compound; case; theory; remark; ⁶⁷Zn NMR quadrupolar coupling parameter C_Q [MHz]
amorphous InGaZnO4; "Zn atom (bonded to 4 O; 2.76 Å from the defect) at interstitial H (charge +1; as a hydroxyl; nearest metals Zn at 2.3 Å, In at 2.5 Å, Zn at 2.6 Å, Ga at 2.6 Å and Zn at 2.8 Å)"; LAK on r2SCAN geometries; "such values missed their lab check; a learned potential made the glass; the sign means little, as η is near 1"; -18.7